Crystal	Space group	Case	Functional	Remark	Result
rhombohedral UMnBa3S6	R-3c	-	r²SCAN+rVV10	-	S c-axis RMS displacement at 298 K 0.091 Å; root-mean-square displacement of sulfur perpendicular to the c axis at 298 K 0.099 Å
Ba4In6O13	Iba2	electrons	HSE06 + SOC	-	thermopower S with 1e+18 carriers/cm³ at 600 K -427 uV/K; thermopower S with 1e+19 carriers/cm³ at 600 K -234 uV/K; thermopower S with 1e+20 carriers/cm³ at 600 K -83 uV/K
cubic Cs3SbO3	P213	-	r2SCAN	signs depend on the cell's orientation	second-order nonlinear coefficient d14 -0.21 pm/V
monoclinic Na3GdB2O6	P21/c	-	r2SCAN	-	mean force-constant self-term for Na 59 N/m; mean force-constant self-term for Gd 235 N/m; mean force-constant self-term for B 627 N/m; mean force-constant self-term for O 300 N/m
triclinic VLa2LiO6	P-1	free carriers (electrons)	r²SCAN + SOC	The electrons are so heavy that they may hop rather than move in bands, which the calculation assumes	thermopower S with 1e+18 carriers/cm³ at 300 K -780 uV/K; thermopower S with 1e+19 carriers/cm³ at 300 K -582 uV/K; thermopower S with 1e+20 carriers/cm³ at 300 K -384 uV/K; thermopower S with 1e+21 carriers/cm³ at 300 K -185 uV/K
Sm3CuSiS7	P63	-	r2SCAN	-	Sm RMS displacement per axis at 0 K 0.035 Å; Cu RMS displacement per axis at 0 K 0.048 Å; Si RMS displacement per axis at 0 K 0.047 Å; S RMS displacement per axis at 0 K 0.050 Å
cubic NiRb2F6	Fm-3m	-	r²SCAN+U	-	mean force-constant self-term for Rb 38 N/m; mean force-constant self-term for Ni 779 N/m; mean force-constant self-term for F 147 N/m
Ga2GeTe	I-42d	holes	HSE06 + SOC	-	thermopower S with 1e+18 carriers/cm³ at 600 K 513 uV/K; thermopower S with 1e+19 carriers/cm³ at 600 K 321 uV/K; thermopower S with 1e+20 carriers/cm³ at 600 K 158 uV/K; thermopower S with 1e+21 carriers/cm³ at 600 K 64 uV/K